crystal  space group  system  functional  remark  result
monoclinic PdTaF6  C2/m, No. 12  two-dimensional crystal, 1 layer  r2SCAN+D3(BJ)  -  energy of cleavage 0.3 J/m2
SrRuCoAs2  I-4m2  Ba substituting for Sr, 1 in 5  HSEsol  -  density of states within about 0.4 eV of the Fermi energy 0.288 states/eV per atom
triclinic In4Ga4Se7Te  P1, No. 1  point defect V_Se[0] (site 7 of 7), 32-atom cell, from the pure elements  r2SCAN+D4  doubtful: it includes the strain energy of another functional's geometry  formation enthalpy 2.8 eV
glaserite-type Cs3NaMo2O8  -  point defect V_Cs[0] (6-fold site), 28-atom cell  AM05  -  total spin magnetic moment of the cell 1 μB; largest local spin magnetic moment μ_spin 0.195 μB
monoclinic RbCdInI4Br2  C2, No. 5  -  r2SCAN  -  shear modulus (VRH average) 4.64 GPa; E_Hill 12.44 GPa; energy of mixing ΔE_mix (reference states: RbCdInBr6 and RbCdInI6, both in space group P312) -0.768 meV/atom; VRH Poisson's ratio 0.339; polycrystalline longitudinal sound velocity 2.119 km/s; shear sound speed (polycrystalline) 1.045 km/s
tetragonal Ni3Zn  I4/mmm, No. 139  -  r2SCAN+rVV10  -  density of states within about 0.4 eV of the Fermi energy 0.778 states/eV per atom; electron spin polarization in an energy window around EF -50.46 %; largest local spin magnetic moment μ_spin 0.516 μB
orthorhombic YIrZn  Cmcm, No. 63  (100) face, 8.3 Å film  r2SCAN-L  -  work function 3.3 eV
rhombohedral V3W3Ge2  R32, No. 155  (10-10) face, 3.9 Å film  PBEsol  -  work function 4.3 eV
triclinic MoAsP  P1, No. 1  -  HSE06  doubtful: it includes the strain energy of another functional's geometry  E_form -0.4 eV per atom
monoclinic HgZn3SSe3  Cm, No. 8  (010) face, 6.0 Å film  PBEsol  -  EA 4.1 eV
rhombohedral Sc4PdNi2Zn  R-3m, No. 166  point defect Mn_Sc (next to 4 Ni, 1 Pd and 3 Zn), 1 in 16  PET-OMat-S (machine-learned potential)  -  energy of substitution 1.1 eV
orthorhombic Mg2AgGaSe2S2  Fmm2, No. 42  -  SevenNet-l3i5 (machine-learned potential)  -  E_form -0.9 eV per atom
monoclinic Lu4S5O3  Cm, No. 8  -  MACE-MPA-0+D3(BJ) (machine-learned potential)  doubtful: the cell and its end members may not have kept one structure  energy of mixing ΔE_mix (reference states: LuO2 and LuS2, both in space group C2/m) 86.66 meV/atom
SnPt3S3Se5  Pm  neutral Sn-on-Pt antisite (next to 3 S and 3 Se), 24-atom cell  TASK  -  calculated largest energy gap near the Fermi level 0.636 eV; calculated energy of the lowest unoccupied state relative to the highest occupied state 0.636 eV
rhombohedral Cu3Al4  R-3m, No. 166  -  EAM (force field)  -  V/N 13 Å³ per atom
orthorhombic Cu10Hg4AlGa  Cmmm, No. 65  -  r2SCAN+D3(BJ)+SOC  doubtful: it includes the strain energy of another functional's geometry  energy of mixing ΔE_mix (reference states: Cu5Hg2Al and Cu5Hg2Ga, both in space group I4/mmm) 0.235 meV/atom
rhombohedral Y15RuO24  R-3, No. 148  -  WC  -  largest local spin magnetic moment μ_spin 0.732 μB
orthorhombic Na2SnBr4  Cmmm, No. 65  point defect Sn_i[0], 28-atom cell, from the pure elements  LDA  doubtful: it includes the strain energy of another functional's geometry  formation enthalpy 1.7 eV
tetragonal SrMg2PtSi  I4mm, No. 107  point defect Ag_Pt, 1 in 5  PET-OMat-S (machine-learned potential)  -  energy of substitution 1.6 eV
trigonal K3H2F  P-3m1, No. 164  -  HISS  -  calculated energy band gap 5.2 eV
M-type LuTaO4  C2/c  Au substituting for Ta, 1 in 4  N12  doubtful: it includes the strain energy of another functional's geometry  energy of substitution 12.1 eV
antiperovskite Sr3NBi  -  point defect Ge_N, 1 in 7  r2SCAN  -  cell length a 5.316 Å; ⟨d⟩ from the doped site to its 6 NNs 2.894 Å; per-atom volume change ΔV/V0 5.416 %
monoclinic Pd2Pt8Ag  C2/m, No. 12  -  EAM (force field)  -  B0 274 GPa
rhombohedral InGa4NAs4  R3m, No. 160  (11-20) face, 5.9 Å film  LDA  doubtful: it includes the strain energy of another functional's geometry  surface formation energy 0.8 J/m2